First-principles data

When the Hf<sub>Cu</sub> defect in Cu<sub>3</sub>N in #221 (1 of 24 replaced) is calculated with r²SCAN+rVV10, the calculated HOMO-LUMO gap is 0.000 eV.

When the Si<sub>Bi</sub> defect in Na<sub>3</sub>Bi in #165 (1 of 6 replaced) is calculated with r²SCAN (remark: doubtful: differences from other cells or methods may come from unequal k-meshes, smearings or other settings), the highest spin moment of any atom is 0.409 μB.

We ran GGA-PBEsol on Pb<sub>5</sub>Sn<sub>3</sub>S<sub>4</sub>Se<sub>4</sub> in #25 and found that its enthalpy of formation is -0.5 eV atom⁻¹.

When ordered BaSe<sub>0.5</sub>Te<sub>0.5</sub>(110) in #123 (16.9 Å thick film) is calculated with HISS+SOC, the VBM depth below vacuum is 4.9 eV.

When a neutral Cr interstitial in CrAu3 in I4/mmm (32-atom cell, Cr-rich) is calculated with N12 (remark: doubtful: it includes the strain energy of another functional's geometry), the E<sub>f</sub> is 2.6 eV.

When the Sn<sub>Mn</sub> defect (4-fold site) in LaMn<sub>7</sub>O<sub>12</sub> in #204 (1 of 14 replaced) is calculated with r²SCAN, the density of states N(E) averaged over approximately E<sub>F</sub> ± 0.4 eV is 0.158 states/eV per atom, the degree of spin polarisation around E<sub>F</sub> is 99.81 %, the cell spin magnetic moment is 53 μB and the highest spin moment of any atom is 3.720 μB.

We ran GGA-PBEsol on Y<sub>3</sub>Pt<sub>2</sub>Si<sub>3</sub>(110) in #63 (7.8 Å thick film) and found that its electron work function is 3.3 eV.

When MgTiO<sub>3</sub>(100) in #2 (15.1 Å thick film) is calculated with r²SCAN, the VBM depth below vacuum is 5.8 eV.

We ran HSE on Ca<sub>2</sub>In<sub>2</sub>Bi<sub>3</sub>(001) in #12 (10.5 Å thick film) and found that its electron work function is 3.9 eV.

When a (010) slab of PbS<sub>2</sub> (ca. 10 Å thick, outermost lead exchanged for manganese) is calculated with GGA-PBEsol, the electron work function is 5.0 eV.

When the (100) surface of Tl2HSBr in P21/m (12.0 Å film) is calculated with r²SCAN+rVV10+SOC, the calculated electronic band gap is 2.2 eV.

When a (0001) slab of La<sub>2</sub>Pt<sub>6</sub>Zn (slab thickness of about 12 Å, indexed in the ordered cell, Pt atoms nearest the surface replaced with Pd) is calculated with vdW-DF-cx, the density of states N(E) averaged over approximately E<sub>F</sub> ± 0.2 eV is 0.208 states/eV per atom.

We ran r²SCAN on NiAu<sub>4</sub> in #87 and found that its lattice parameter along the a axis is 6.422 Å, its unit cell dimension c is 3.925 Å, its ρ is 17.37 g/cm³, its mean nearest-neighbour (NN) spacing is 2.795 Å and its shortest nearest-neighbor distance is 2.795 Å.

We ran HSE on ordered GeS<sub>0.4</sub>Se<sub>0.4</sub>Te<sub>0.2</sub> in #160 and found that its calculated maximum gap around the Fermi energy is 0.481 eV and its calculated HOMO-LUMO gap is 0.481 eV.

When the (100) surface of Pt5Al in C2/m (11.5 Å film) is calculated with DFT-LDA, the density of states N(E) averaged over approximately E<sub>F</sub> ± 0.2 eV is 0.830 states/eV per atom.

When the Ru<sub>Cu</sub> defect in chalcostibite CuSbS<sub>2</sub> (1 of 8 replaced) is calculated with r²SCAN, the cell spin magnetic moment is 1 μB and the highest spin moment of any atom is 0.619 μB.

We ran r²SCAN on O-site N in double perovskite UMgBa2O6 (1 in 18) and found that its cell spin magnetic moment is 1 μB and its highest spin moment of any atom is 0.378 μB.

When Cu<sub>4</sub>ZnAl(010) in #12 (7.0 Å thick film) is calculated with EV93, the electron work function is 3.8 eV.

We ran HSE on a (100) slab of Sc<sub>4</sub>Ga<sub>2</sub>O (slab thickness of about 8 Å, indexed in the ordered cell, Sc atoms nearest the surface replaced with Y) and found that its density of states N(E) averaged over approximately E<sub>F</sub> ± 0.2 eV is 0.467 states/eV per atom.

When the Ti<sub>Sc</sub> defect in Sc<sub>4</sub>Ir<sub>7</sub>Ge<sub>6</sub> in #229 (1 of 8 replaced) is calculated with rev-vdW-DF2, the density of states N(E) averaged over approximately E<sub>F</sub> ± 0.4 eV is 0.435 states/eV per atom.

When SrInAlTe<sub>4</sub>(100) in #125 (12.4 Å thick film) is calculated with HSE, the calculated electronic band gap is 1.9 eV.

We ran rMS-RPBEl on the Ti<sub>Mn</sub> defect in Rb<sub>2</sub>MnF<sub>5</sub> in #123 (1 of 4 replaced) (remark: doubtful: the moment doesn't fit the electron count, so bands are partly filled on this k-mesh) and found that its cell spin magnetic moment is 4.674 μB and its highest spin moment of any atom is 4.436 μB.

When CrFe<sub>2</sub>Pd<sub>8</sub>(100) in #12 (13.2 Å thick film) is calculated with GGA-PBEsol (remark: not the ground state), the surface formation energy is 2.1 J/m^2.

When Ag<sub>5</sub>ZnIn in #123 is calculated with mTASK, the density of states N(E) averaged over approximately E<sub>F</sub> ± 0.4 eV is 0.299 states/eV per atom.